First-principles data

DFT (PBEsol) run on HfTi3Zr4O4 in P3m1 finished: density of states within about 0.4 eV of the Fermi level = 0.437 states/eV per atom, shear modulus (Hill average) = 92.71 GPa, Young's modulus (Hill average) = 237.2 GPa, elastic constant C11 = 312.6 GPa, elastic constant C12 = 91.25 GPa, elastic constant C13 = 123.2 GPa
DFT (PBEsol) run on In3PtY4 in P4/mmm, no. 123, (110)-oriented surface, slab thickness = 12.5 Å finished: work function = 3.56 eV
r2SCAN meta-GGA run on Ni2PdCo in P4/mmm, no. 123, (110)-oriented surface, slab thickness = 5.4 Å finished: work function = 4.76 eV
PET-OMat-S (machine-learned potential) run on Ga3Co2V in P4/mmm, no. 123 finished: volume = 12.7 Å³ per atom
GW (G0W0 from HSE06) run on MgZnGa2Al2O8 in Imm2 finished: calculated band gap = 6.41 eV
PET-OMat-S (machine-learned potential) run on In7AgBa2 in P-4m2, no. 115, V_In[0] defect (site 3 of 5), 30-atom supercell, referenced to the pure elements finished: formation energy = 0.73 eV
r2SCAN meta-GGA run on Ru3Ca2O8 in P1, no. 1, Sb_Ru defect (site 2 of 3), 1 of 6 replaced finished: net spin moment of the cell = 5 μB, largest spin moment on one atom = 1.243 μB
SG4 run on ordered Hf0.5Zr0.5Mo2O8 in C2/m, no. 12 finished: electron effective mass = 1.01 electron masses
r2SCAN meta-GGA run on TiAu4 in I4/m, Hf substituting for Au, 25% Hf finished: lattice constant c = 3.398 Å, mean distance from the doped site to its 12 nearest neighbours = 3.003 Å, change in volume per atom = 6.289 %
optPBE-vdW run on Ni5Pd2Pt2 in C2/m, no. 12, (100)-oriented surface, slab thickness = 10.4 Å (remark: doubtful: it includes the strain energy of another functional's geometry) finished: surface energy = 2.05 J/m²
r2SCAN meta-GGA run on Sn2In2Mg5 in C2/m, no. 12, (001)-oriented surface, slab thickness = 12.4 Å finished: density of states within about 0.2 eV of the Fermi level = 0.372 states/eV per atom
HSE06 hybrid DFT run on RuOsP4 in P2/m, no. 10 finished: electron effective mass = 0.65 electron masses
r2SCAN meta-GGA run on InNb3 in P4/mmm, no. 123, (110)-oriented surface, slab thickness = 9.6 Å finished: mean distance to the nearest neighbour = 2.774 Å, distance between the film's outermost nuclei = 7.997 Å, shortest distance between two atoms = 2.701 Å
PET-MAD-S 1.6 (machine-learned potential) run on ZnCuPt2 in I4/mmm, no. 139 finished: bulk modulus = 187 GPa
TM run on Sc2NbSi2 in P4/mbm finished: density of states within about 0.4 eV of the Fermi level = 0.814 states/eV per atom
r2SCAN meta-GGA run on Tl3Ho in Pm-3m, no. 221, (111)-oriented surface, slab thickness = 5.4 Å (remark: doubtful) finished: density of states within about 0.2 eV of the Fermi level = 1.216 states/eV per atom, spin polarisation near the Fermi level = -42.66 %
HSEsol run on Zr2HfS6 in P-31m, no. 162, atomically thin sheet, 3 monolayers finished: calculated band gap = 1.85 eV
OFR2 run on ordered Mg0.8Zn0.2In in P-1, no. 2 (remark: doubtful) finished: density of states within about 0.2 eV of the Fermi level = 0.366 states/eV per atom
vdW-DF run on Lu2SiO5 in P21/c, H substituting for O (site 2 of 5), 1 in 20 finished: net spin moment of the cell = 1 μB, largest spin moment on one atom = 0.268 μB
r2SCAN meta-GGA run on MgCo2P2 in I4/mmm, In substituting for Mg, 1 in 5 finished: substitution energy = 2.09 eV
r2SCAN meta-GGA run on PbZn3Se4 in Pm-3m, no. 221 finished: density = 6.906 g/cm³, mean distance to the nearest neighbour = 2.786 Å, lattice constant a = 5.571 Å, mean distance from Pb to its 6 nearest neighbours = 2.786 Å, mean distance from Zn to its 6 nearest neighbours = 2.786 Å
TM run on MoTi2N3 in P4/mmm, no. 123 (remark: doubtful: it includes the strain energy of another functional's geometry) finished: energy of mixing from MoN and TiN in the Pm-3m structure = -15.19 meV/atom
r2SCAN meta-GGA run on GaRhLi2 in F-43m, no. 216, Rh_Ga[0] defect, 32-atom host supercell finished: mean outward shift of the defect site's first shell of neighbours = 0.007 Å, largest shift of a host atom = 0.043 Å
HISS run on Zn2Au2MgBa in P-3m1, no. 164, (10-10)-oriented surface, slab thickness = 15.6 Å finished: work function = 3.74 eV
DFT-LDA run on WTiN in I4_1md, no. 109, (110)-oriented surface, slab thickness = 4.5 Å finished: calculated band gap = 0.00 eV
r²SCAN+D3(BJ) run on Mo5B2P in Fmmm, no. 69, C_B defect, 1 of 8 replaced finished: density of states within about 0.4 eV of the Fermi level = 0.613 states/eV per atom
revTPSS run on AgSrGe3 in I4mm, no. 107 finished: density of states within about 0.4 eV of the Fermi level = 0.302 states/eV per atom
DFT-LDA run on Mo2SnS6 in P3m1, V substituting for Mo (site 1 of 2), 1 in 8 (remark: doubtful: it includes the strain energy of another functional's geometry) finished: substitution energy = -0.14 eV
PET-OMat-S (machine-learned potential) run on Ni5Si in Cmmm, no. 65 finished: shear modulus (Hill average) = 81.20 GPa, Young's modulus (Hill average) = 215.6 GPa, Poisson's ratio (Hill average) = 0.327, longitudinal speed of sound in a polycrystal = 6.172 km/s, transverse speed of sound in a polycrystal = 3.126 km/s, elastic Debye temperature = 473.3 K
r2SCAN meta-GGA run on ZnCd5Se6 in P1, no. 1, In_Cd defect (site 1 of 5), 1 of 10 replaced finished: substitution energy = 1.01 eV
r2SCAN meta-GGA run on AuNb2 in P4/nmm, no. 129 finished: density of states within about 0.4 eV of the Fermi level = 0.774 states/eV per atom
HSE06 hybrid DFT run on MAX-phase GaTa2C, Y_Ta defect, 1 of 16 replaced finished: density of states within about 0.4 eV of the Fermi level = 0.281 states/eV per atom